Calculations on a film of crystalline Re on amorphous Al2O3, interfacial oxygen 4.5 nm⁻² with r²SCAN (remark: a learned potential made the glass; this method failed its lab check) yield an effective work function of 4.903 eV.
Calculations on a film of Sn3Pt on amorphous HfO2 with r²SCAN (remark: a learned potential made the glass; this method failed a lab check: effective work function on HfO₂) yield an effective work function of 4.273 eV.
With r²SCAN, we obtain for a film of crystalline Zr3Hf on amorphous ZrO2, interfacial oxygen 4.5 nm⁻² (remark: a learned potential made the glass; this method failed its lab check) an effective work function of 3.404 eV.
With r²SCAN, we obtain for a film of Pb3Ba on amorphous ZrO2 (remark: a learned potential made the glass; this method failed a lab check: effective work function on HfO₂) an effective work function of 3.635 eV.